{"formula": "α-cristobalite SiO2(101) with 4.9 single silanols per nm²", "case": "gain peak (mostly the symmetric C-H stretch of CH3 bonded to N) in the infrared difference spectrum (after less before, reacting groups only, field normal to the surface, 20 cm-1 line width) of the step Hf-O-H* + SiH(NMe2)3 → Hf-O-SiH(NMe2)2* + HNMe2 (earlier: HfCl4 binds at O-H and loses Cl as HCl, then H2O replaces the grafted group's Cl with OH, releasing HCl (three times)), 1.6 nm² cell", "xc": "r2SCAN+rVV10", "remark": "not checked against measurements; the product may have lower forms", "infrared intensity gained (per cell, as that of one line of the same height) [km/mol]": 62}
{"formula": "otherwise H-terminated Si(001)-2×1", "case": "gain peak (mostly the antisymmetric stretch of H bonded to Ge and Si) in the infrared difference spectrum (after less before, reacting groups only, field normal to the surface, 20 cm-1 line width) of the step Cl* + H* → HCl(g) (with both atoms from the first of two neighbouring top atoms that aren't dimerised (SiH-Cl and GeH-H); each site atom also has an outer H), lateral cell size 2.4 nm²", "xc": "r2SCAN+rVV10", "remark": "not checked against measurements; the product may have lower forms", "infrared intensity gained (per cell, as that of one line of the same height) [km/mol]": 8.8}
{"formula": "amorphous InGaZnO4 with 6.9 OH/nm²", "case": "gain peak (mostly the O-H stretch of hydrogen-bonded OH bonded to Ga and In; the higher in wavenumber of 2 such) in the infrared difference spectrum (after less before, reacting groups only, field normal to the surface, 20 cm-1 line width) of the step O-H* + MoO2Cl2 → O-MoO2Cl* + HCl, lateral cell size 1.2 nm²", "xc": "r2SCAN+rVV10", "remark": "not checked against measurements; one small patch, and a learned potential made the glass; the product may have lower forms", "infrared intensity gained (per cell, as that of one line of the same height) [km/mol]": 82}